Formula; System; Functional; Remark; Result
the gas-phase dissociation ZrCl4(PH3) → ZrCl3(PH3) + Cl; -; PBE0-D3(BJ)//ωB97X-D3(BJ); not checked against measurements; bond dissociation energy at 0 K 4.64 eV
α-AlF3(01-12), five-coordinated site; reaction Al* + 3 F* + Ga(NMe2)3(g) → Al vacancy + AlF2(NMe2)(g) + GaF(NMe2)2(g) at a top Al atom (originally bonded to 5 F), lateral cell area of 1.92 nm²; ωB97M-V//r2SCAN+rVV10; r2SCAN+rVV10 missed its lab check on which materials etch; overall reaction energy per atom removed 5.63 eV
(OH + H)/Si(100)-(2×1) (one pair per dimer, all OH on one side of the row); "N atom (in a molecule with no bond to the surface; bonded to 2 C and Si; accepting an H bond from O) of intact adsorbed SiMe3(NMe2), 0.85 nm⁻² coverage"; r2SCAN on r2SCAN+rVV10 geometries; -; "Bader charge of N (ground state) -1.49 e; Bader charge of N (with the core hole, counting its charge) -1.31 e; adsorbate's gain of Bader electrons with the core hole (which overstates the charge transfer) 0.11"
2×1-reconstructed Si(001) with a single atomic layer of Ge at the surface, otherwise H-saturated; "reaction SiH2* → Si* + H2(g) (elimination from an adsorbed fragment; the group's H leaves with one of its own H atoms) bridging the two atoms of one dimer (Ge and Ge), 2.36 nm² slab cell"; transition-state theory on HSE06-D3(BJ)//r2SCAN+rVV10; "not checked against measurements; a higher saddle may lie on the way"; "log10 of the rate constant of crossing the barrier in s⁻¹ (400 °C) 0.0; log10 of the rate constant of crossing the barrier in s⁻¹ (600 °C) 3.0; log10 of the rate constant of crossing the barrier in s⁻¹ (800 °C) 4.8; log10 of the rate constant of crossing the barrier in s⁻¹ (1000 °C) 6.1"